{"compound": "transition state of the gas-phase silylation Rh(C2H4)2Cp + SiH4 → Rh(C2H4)2(SiH3) + CpH", "system": "elementary reaction 2 of 2 in the spin-singlet route", "method": "ωB97X-D3(BJ)", "imaginary frequency ν‡ (absolute value) [1/cm]": 1285, "rhodium–hydrogen interatomic distance for the additional bond joining the reactants [Å]": 1.79, "Mayer bond order of the additional Rh–H bond between the two reactants": 0.30, "carbon–hydrogen interatomic distance for the additional bond joining the reactants [Å]": 1.61, "Mayer bond order of the additional C–H bond between the two reactants": 0.28, "Hirshfeld fragment charge (first reactant) [e]": 0.01}
{"compound": "abstraction TS for GaF3(g) + CH3(g) → GaF2(g) + CH3F(g)", "system": "doublet PES", "method": "ωB97X-D3(BJ)", "imaginary frequency ν‡ (absolute value) [1/cm]": 900, "gallium–carbon interatomic distance for the additional bond joining the reactants [Å]": 3.57, "Mayer bond order of the additional Ga–C bond between the two reactants": 0.33, "Hirshfeld fragment charge (first reactant) [e]": -0.19, "total spin population on the atoms of the first reactant": 0.53}
{"compound": "transition state of the gas-phase reaction Hf(CH3O)(MeCp)2(CH3) + SiH3OH → Hf(OSiH3)(MeCp)2(CH3) + CH3OH", "system": "singlet path; second reactant: a molecular model of a lone silanol, in its smallest model; surface modeled: silica", "method": "ωB97X-D3(BJ)", "imaginary frequency ν‡ (absolute value) [1/cm]": 406, "Hirshfeld fragment charge (first reactant) [e]": 0.09}
{"compound": "transition state of the gas-phase abstraction Ru(Me-amd)2(CO)2 + H → Ru(CH3NC(CH3)NCH2)(Me-amd)(CO)2 + H2", "system": "doublet path; Me-amd: N,N'-dimethylacetamidinate", "method": "ωB97X-D3(BJ)", "imaginary frequency ν‡ (absolute value) [1/cm]": 900, "Hirshfeld fragment charge (first reactant) [e]": 0.05, "total spin population on the atoms of the first reactant": 0.45}
{"compound": "activated complex in the gas-phase protolytic reaction TaF5 + (CH3)3CNH2 → Ta((CH3)3CNH)F4 + HF", "system": "singlet pathway", "method": "ωB97X-D3(BJ)", "imaginary frequency ν‡ (absolute value) [1/cm]": 164, "Hirshfeld fragment charge (first reactant) [e]": -0.16}
{"compound": "the transition state of the gas-phase silylation Al(CH3)2Cl + SiH4 → Al(SiH3)(CH3)2 + HCl", "system": "singlet path", "method": "ωB97X-D3(BJ)", "imaginary frequency ν‡ (absolute value) [1/cm]": 470, "Hirshfeld fragment charge (first reactant) [e]": 0.02}
{"compound": "transition state for gas-phase ligand exchange between NbCl5 and AlH3 to give NbHCl4 and AlH2Cl", "system": "elementary reaction 2 of 2 in the spin-singlet route", "method": "ωB97X-D3(BJ)", "imaginary frequency ν‡ (absolute value) [1/cm]": 172, "niobium–aluminum interatomic distance for the additional bond joining the reactants [Å]": 3.11, "Mayer bond order of the additional Nb–Al bond between the two reactants": 0.21, "chlorine–aluminum interatomic distance for the additional bond joining the reactants [Å]": 2.73, "Mayer bond order of the additional Cl–Al bond between the two reactants": 0.23, "Hirshfeld fragment charge (first reactant) [e]": 0.06}
{"compound": "TS of the addition channel leading to OsO3(NH2)(OH) in the gas-phase reaction of OsO4 with NH3", "system": "singlet pathway", "method": "ωB97X-D3(BJ)", "imaginary frequency ν‡ (absolute value) [1/cm]": 1056, "Hirshfeld fragment charge (first reactant) [e]": -0.06}
{"compound": "transition state of the gas-phase reaction MoO2Br2 + SiH3NHSiH3 → MoO(N(SiH3)2)(OH)Br2", "system": "singlet path; second reactant: a molecular model of an imide bridge; surface modeled: silicon nitride", "method": "ωB97X-D3(BJ)", "imaginary frequency ν‡ (absolute value) [1/cm]": 1271, "Hirshfeld fragment charge (first reactant) [e]": 0.05}
{"compound": "the transition state of the gas-phase insertion MoO2Br2 + SiF2 → MoO2(SiBrF2)Br", "system": "singlet path", "method": "ωB97X-D3(BJ)", "imaginary frequency ν‡ (absolute value) [1/cm]": 65, "Hirshfeld fragment charge (first reactant) [e]": 0.05}
{"compound": "transition state of the gas-phase reaction SiCl3(CH2CH2CH3) + SiH3OSiOSiH3 → SiCl(OSiH3)2(SiCl2(CH2CH2CH3))", "system": "singlet path; second reactant: a molecular model of a twofold Si, which is a silylene; surface modeled: silica", "method": "ωB97X-D3(BJ)", "imaginary frequency ν‡ (absolute value) [1/cm]": 155, "Hirshfeld fragment charge (first reactant) [e]": -0.15}
{"compound": "transition state of the gas-phase reaction CoCp(CO)2 + C6H5OH → Co(OC6H5)(CO)2 + CpH", "system": "triplet path; second reactant: a molecular model of a phenolic hydroxyl; surface modeled: an oxidised carbon mask, or a resist", "method": "ωB97X-D3(BJ)", "imaginary frequency ν‡ (absolute value) [1/cm]": 911, "Hirshfeld fragment charge (first reactant) [e]": 0.19, "total spin population on the atoms of the first reactant": 1.96}
{"compound": "transition state of the gas-phase protolysis Ir(MeCp)(chd) + N2H4 → Ir(NH2NH)(chd) + MeCpH", "system": "singlet path; MeCpH: 1-methylcyclopentadiene, chd: 1,3-cyclohexadiene", "method": "ωB97X-D3(BJ)", "imaginary frequency ν‡ (absolute value) [1/cm]": 1527, "Hirshfeld fragment charge (first reactant) [e]": -0.22}
{"compound": "the transition state of the gas-phase ligand exchange SiH2Cl2 + Al(N(CH3)2)3 → SiHCl2N(CH3)2 + AlH(N(CH3)2)2", "system": "singlet path, step 1 of 2", "method": "ωB97X-D3(BJ)", "imaginary frequency ν‡ (absolute value) [1/cm]": 21, "silicon–aluminum interatomic distance for the additional bond joining the reactants [Å]": 2.72, "Mayer bond order of the additional Si–Al bond between the two reactants": 0.22, "Hirshfeld fragment charge (first reactant) [e]": -0.16}
{"compound": "TS of the silylation SiH3N(CH3)2(g) + SiHCl3(g) → SiH3SiCl3(g) + HN(CH3)2(g)", "system": "elementary reaction 1 of 2 in the spin-singlet route", "method": "ωB97X-D3(BJ)", "imaginary frequency ν‡ (absolute value) [1/cm]": 70, "silicon–chlorine interatomic distance for the additional bond joining the reactants [Å]": 3.11, "Mayer bond order of the additional Si–Cl bond between the two reactants": 0.12, "Hirshfeld fragment charge (first reactant) [e]": 0.51}
{"compound": "the transition state of the gas-phase ligand exchange WCl6 + AlH3 → WHCl5 + AlH2Cl", "system": "singlet path", "method": "ωB97X-D3(BJ)", "imaginary frequency ν‡ (absolute value) [1/cm]": 170, "Hirshfeld fragment charge (first reactant) [e]": 0.28}
{"compound": "the transition state of the gas-phase ligand exchange Zn(CH3)2 + SiH2Cl2 → Zn(CH3)Cl + SiH2ClCH3", "system": "singlet path", "method": "ωB97X-D3(BJ)", "imaginary frequency ν‡ (absolute value) [1/cm]": 206, "zinc–silicon interatomic distance for the additional bond joining the reactants [Å]": 2.67, "Mayer bond order of the additional Zn–Si bond between the two reactants": 0.14, "zinc–chlorine interatomic distance for the additional bond joining the reactants [Å]": 2.58, "Mayer bond order of the additional Zn–Cl bond between the two reactants": 0.28, "Hirshfeld fragment charge (first reactant) [e]": 0.11}
{"compound": "transition state for gas-phase ligand exchange between Si(CH3)4 and BH3 to give SiH(CH3)3 and BH2CH3", "system": "singlet pathway", "method": "ωB97X-D3(BJ)", "imaginary frequency ν‡ (absolute value) [1/cm]": 199, "silicon–boron interatomic distance for the additional bond joining the reactants [Å]": 2.36, "Mayer bond order of the additional Si–B bond between the two reactants": 0.27, "Hirshfeld fragment charge (first reactant) [e]": 0.25}
{"compound": "the transition state of the gas-phase ligand exchange Co(CH2CHCH2)(CO)3 + Al(CH3)2Cl → CoCl(CO)3 + Al(CH2CHCH2)(CH3)2", "system": "singlet path, step 1 of 2", "method": "ωB97X-D3(BJ)", "imaginary frequency ν‡ (absolute value) [1/cm]": 42, "Hirshfeld fragment charge (first reactant) [e]": 0.20}
{"compound": "the transition state of the gas-phase protolysis MoO2Cl2 + HCOOH → MoO2(HCOO)Cl + HCl", "system": "singlet path", "method": "ωB97X-D3(BJ)", "imaginary frequency ν‡ (absolute value) [1/cm]": 85, "Hirshfeld fragment charge (first reactant) [e]": 0.04}
{"compound": "transition state of the gas-phase oxygen transfer Ir(acac) + N2O → IrO(acac) + N2", "system": "triplet path; acac: acetylacetonate", "method": "ωB97X-D3(BJ)", "imaginary frequency ν‡ (absolute value) [1/cm]": 45, "iridium–nitrogen interatomic distance for the additional bond joining the reactants [Å]": 1.97, "Mayer bond order of the additional Ir–N bond between the two reactants": 0.84, "Hirshfeld fragment charge (first reactant) [e]": 0.34, "total spin population on the atoms of the first reactant": 0.99}
{"compound": "transition state of the gas-phase protolysis Rh(cod)Cp + HCl → Rh(cod)Cl + CpH", "system": "singlet path; cod: 1,5-cyclooctadiene", "method": "ωB97X-D3(BJ)", "imaginary frequency ν‡ (absolute value) [1/cm]": 275, "Hirshfeld fragment charge (first reactant) [e]": 0.50}
{"compound": "transition state of the gas-phase oxygen transfer MoO2Cl2 + CO → MoOCl2 + CO2", "system": "singlet pathway", "method": "ωB97X-D3(BJ)", "imaginary frequency ν‡ (absolute value) [1/cm]": 578, "molybdenum–carbon interatomic distance for the additional bond joining the reactants [Å]": 2.07, "Mayer bond order of the additional Mo–C bond between the two reactants": 0.67, "Hirshfeld fragment charge (first reactant) [e]": -0.02}
{"compound": "activated complex in the gas-phase reaction between HfI4 and SiCl(OSiH3)3 yielding HfClI3 and SiI(OSiH3)3", "system": "singlet path; second reactant: a molecular model of a chloride; surface modeled: silica", "method": "ωB97X-D3(BJ)", "remark": "another of the model's groups binds in the highest saddle, which may lie too low", "imaginary frequency ν‡ (absolute value) [1/cm]": 73, "hafnium–oxygen interatomic distance for the additional bond joining the reactants [Å]": 2.28, "Mayer bond order of the additional Hf–O bond between the two reactants": 0.33, "Hirshfeld fragment charge (first reactant) [e]": -0.04}
{"compound": "transition state of the gas-phase ligand exchange Ru(EtCp)(dmpd) + AlH3 → RuH(dmpd) + AlH2(EtCp)", "system": "singlet path, step 1 of 2; dmpd: 2,4-dimethylpentadienyl", "method": "ωB97X-D3(BJ)", "imaginary frequency ν‡ (absolute value) [1/cm]": 294, "ruthenium–aluminum interatomic distance for the additional bond joining the reactants [Å]": 3.06, "Mayer bond order of the additional Ru–Al bond between the two reactants": 0.18, "Hirshfeld fragment charge (first reactant) [e]": 0.29}
{"compound": "transition state of the gas-phase ligand exchange WH2Cp2 + SiH2Cl2 → WHCp2Cl + SiH3Cl", "system": "singlet pathway", "method": "ωB97X-D3(BJ)", "imaginary frequency ν‡ (absolute value) [1/cm]": 256, "tungsten–silicon interatomic distance for the additional bond joining the reactants [Å]": 3.53, "Mayer bond order of the additional W–Si bond between the two reactants": 0.15, "Hirshfeld fragment charge (first reactant) [e]": 0.52}
{"compound": "transition state of the gas-phase ligand exchange Rh(C2H4)2Cp + Al(CH3)3 → Rh(C2H4)2(CH3) + Al(CH3)2Cp", "system": "elementary reaction 2 of 2 in the spin-singlet route", "method": "ωB97X-D3(BJ)", "imaginary frequency ν‡ (absolute value) [1/cm]": 93, "rhodium–aluminum interatomic distance for the additional bond joining the reactants [Å]": 2.47, "Mayer bond order of the additional Rh–Al bond between the two reactants": 0.37, "Hirshfeld fragment charge (first reactant) [e]": 0.11}
{"compound": "the transition state of the gas-phase abstraction SnCl4 + H → SnCl3 + HCl", "system": "doublet path", "method": "ωB97X-D3(BJ)", "imaginary frequency ν‡ (absolute value) [1/cm]": 1120, "Hirshfeld fragment charge (first reactant) [e]": -0.04, "total spin population on the atoms of the first reactant": 0.42}
{"compound": "saddle point for the gas-phase SiCl4 + CH3OH → SiCl3OCH3 + HCl protonolysis reaction", "system": "singlet pathway", "method": "ωB97X-D3(BJ)", "imaginary frequency ν‡ (absolute value) [1/cm]": 291, "Hirshfeld fragment charge (first reactant) [e]": -0.24}
{"compound": "transition state of the gas-phase protolysis Ru(EtCp)(dmpd) + HCl → Ru(EtCp)Cl + Hdmpd", "system": "singlet path, step 2 of 2; Hdmpd: 2,4-dimethyl-1,3-pentadiene, dmpd: 2,4-dimethylpentadienyl", "method": "ωB97X-D3(BJ)", "imaginary frequency ν‡ (absolute value) [1/cm]": 207, "Hirshfeld fragment charge (first reactant) [e]": 0.54}
{"compound": "the transition state of the gas-phase abstraction WH2Cp2 + Cl → WHCp2 + HCl", "system": "doublet path", "method": "ωB97X-D3(BJ)", "imaginary frequency ν‡ (absolute value) [1/cm]": 739, "tungsten–chlorine interatomic distance for the additional bond joining the reactants [Å]": 3.24, "Mayer bond order of the additional W–Cl bond between the two reactants": 0.33, "Hirshfeld fragment charge (first reactant) [e]": 0.35, "total spin population on the atoms of the first reactant": 0.79}
{"compound": "transition state of the gas-phase reaction Ru(chd)(CO)2 + HOSiH2OSiH2OH → RuH(OSiH2OSiH2OH)(chd)(CO)2", "system": "singlet path; second reactant: a molecular model of a pair of neighbouring silanols; surface modeled: silica; chd: 1,3-cyclohexadiene", "method": "ωB97X-D3(BJ)", "imaginary frequency ν‡ (absolute value) [1/cm]": 1219, "Hirshfeld fragment charge (first reactant) [e]": 0.29}